Simulation summary

Task: estimate the HSE06-D3(BJ)//r2SCAN+rVV10 with a CCSD(T) cluster correction result for the etch step (*Si)(*SiH)2SiH + HF(g) + H2O(g) → (*Si)(*SiH)2SiF + H2(g) + H2O(g) (HF replacing H, with H2O as the proton's relay) on Si(110), with one H on each top Si atom (1.25 nm² cell) (remark: not checked against measurements).
Answer: coadsorption energy E_coads of both reactant molecules (negative = bound) -0.58 eV, ΔE (separated reactants → separated products) -0.91 eV, final-state energy relative to the separated reactants (products still adsorbed) -1.17 eV and combined desorption energy of the two volatile products 0.26 eV

Task: estimate the RPBE//r2SCAN+rVV10 result for the etch step (*N)2(*NH)SiF + HF(g) + H2O(g) → (*N)(*NH)SiF2 + *NH + H2O(g) (HF breaking the Si-N back bond (to *N), with H2O as the proton's relay) on β-Si3N4(0001) with 6.0 × 10^14 cm⁻² OH and 6.0 × 10^14 cm⁻² NH (lateral cell area of 1.50 nm²) (remark: not checked against measurements; the surface is metastable, as it has a lower form).
Answer: coadsorption energy of the two molecules before reaction (negative = bound) -0.54 eV, ΔE_rxn (separated reactants → separated products) 0.71 eV, most favorable ΔE_r among the sites examined, with reactants and products both at infinite separation 0.12 eV and E(adsorbed products) − E(separated reactants) 0.52 eV

Task: estimate the HSE06-D3(BJ)//r2SCAN+rVV10 with a ωB97M-V cluster correction result for the etch step (*O)2SiF(OH) + HF(g) + NH3(g) → (*O)2SiF2 + H2O(g) + NH3(g) (HF replacing OH, with NH3 as the proton's relay) on α-quartz SiO2(0001) with 9.7 geminal silanols per nm² (1.44 nm² cell) (remark: not checked against measurements; a lower adsorbed state, with the proton already passed, may exist; a proton is already shared or passed in the adsorbed state).
Answer: coadsorption energy E_coads of both reactant molecules (negative = bound) -1.10 eV

Q: What does r2SCAN+rVV10 give for the etch step (*Ge)(*GeH)(*Si)SiH + HF(g) + H2O(g) → (*Ge)(*GeH)(*Si)SiF + H2(g) + H2O(g) (HF replacing H, with H2O as the proton's relay) on 2×1-reconstructed Si0.5Ge0.5(100) surface, one H per dimer atom (site with one Si atom initially bonded to one H (1.49 Å), one Si (2.36 Å) and two Ge (2.40, 2.45 Å), 1.22 nm² surface cell) (remark: not checked against measurements; one random arrangement of the alloy)?
A: The coadsorption energy of the two molecules before reaction (negative = bound) is -0.80 eV, the ΔE_rxn (separated reactants → separated products) is -1.04 eV, the E(adsorbed products) − E(separated reactants) is -1.43 eV and the desorption energy (E_des) of both product molecules is 0.39 eV.